First-principles data

When a Si atom (in BrSi; bonded to Br, and to 3 Ru of the surface) of reacted SiBr4 (split into BrSi (on Ru) and 3 × Br (on Ru)) on adsorbate-free Ru(0001) (areal coverage of 0.99 per square nanometer) is calculated with r2SCAN ΔSCF on r2SCAN+rVV10 geometries (remark: not checked against measurements; other products may be lower), the core-level Si 2p3/2 binding-energy shift (relative to Si bonded to 4 Br in gaseous SiBr4, after adding the adsorbate-free surface's work function) is -5.36 eV, the initial-state part of the Si 2p3/2 shift (relative to Si bonded to 4 Br in gaseous SiBr4, after adding the adsorbate-free surface's work function) is -2.30 eV and the final-state (screening) part of the Si 2p3/2 shift (relative to Si bonded to 4 Br in gaseous SiBr4, after adding the adsorbate-free surface's work function) is -3.06 eV.

When a Si atom (in C3H7O2Si; bonded to O and 2 C, and to O of the surface) of the adsorbed product of the step O-SiMe2(NMe2)* + HCOOH → O-SiMe2(O2CH)* + HNMe2 (earlier: SiMe2(NMe2)2 binds at O-H and loses NMe2 as HNMe2) on silanol-terminated SiO2 (α-cristobalite, (101) face) with 4.9 single ≡Si–OH sites per nm² (areal coverage of 0.61 per square nanometer) is calculated with HSE06 ΔSCF on r2SCAN+rVV10 geometries (remark: not checked against measurements; the product may have lower forms), the core-level Si 2p3/2 binding-energy shift (relative to Si bonded to 2 N and 2 C in gaseous SiMe2(NMe2)2) is 1.96 eV.

We ran PBEsol ΔSCF on r2SCAN+rVV10 geometries on a Si atom (bonded to 3 Cl and Si) of intact adsorbed Si2Cl6 on hydroxylated α-Al2O3(0001) surface with 15.3 bridging OH groups per nm² (areal coverage of 0.73 per square nanometer) (remark: not checked against measurements; partly dissociated, with a bond stretched by over 18%; a bond of the surface opens) and found that its core-level Si 2p3/2 binding-energy shift (relative to Si bonded to 3 Cl and Si in gaseous Si2Cl6) is -2.71 eV.

We ran r2SCAN ΔSCF on r2SCAN+rVV10 geometries on a Si atom (bonded to N and 3 C) of intact adsorbed SiMe3(NMe2) on bare Ir(111) (coverage 0.98 per nm²) (remark: not checked against measurements) and found that its core-level Si 2p3/2 binding-energy shift (relative to Si bonded to N and 3 C in gaseous SiMe3(NMe2), after adding the adsorbate-free surface's work function) is 0.49 eV, its initial-state part of the Si 2p3/2 shift (relative to Si bonded to N and 3 C in gaseous SiMe3(NMe2), after adding the adsorbate-free surface's work function) is 2.23 eV and its final-state (screening) part of the Si 2p3/2 shift (relative to Si bonded to N and 3 C in gaseous SiMe3(NMe2), after adding the adsorbate-free surface's work function) is -1.74 eV.

We ran r2SCAN ΔSCF on r2SCAN+rVV10 geometries on a Si atom (bonded to 4 O) of intact adsorbed Si(OEt)4 on bare Si(100), with buckled dimers (p(2×2)) (coverage 0.85 per nm²) (remark: not checked against measurements; at best metastable, as a reacted form is lower) and found that its core-level Si 2p3/2 binding-energy shift (relative to Si bonded to 4 O in gaseous Si(OEt)4) is 0.90 eV, its initial-state part of the Si 2p3/2 shift (relative to Si bonded to 4 O in gaseous Si(OEt)4) is 2.26 eV and its final-state (screening) part of the Si 2p3/2 shift (relative to Si bonded to 4 O in gaseous Si(OEt)4) is -1.36 eV.

We ran PBEsol ΔSCF on r2SCAN+rVV10 geometries on a Si atom (bonded to O and 3 C) of intact adsorbed SiMe3(OMe) on amorphous HfO2 surface at a coverage of 6.7 OH per nm² (areal coverage of 0.84 per square nanometer) (remark: not checked against measurements; one small patch, and a learned potential made the glass) and found that its core-level Si 2p3/2 binding-energy shift (relative to Si bonded to O and 3 C in gaseous SiMe3(OMe)) is -0.50 eV.